Simulation summary

formula, space group, functional, density [g/cm³], signed distance to the hull of all other phases (positive above) [meV atom⁻¹], E_coh [eV atom⁻¹]
Be₃F₄O, #10, r²SCAN, 2.54, 36, 5.53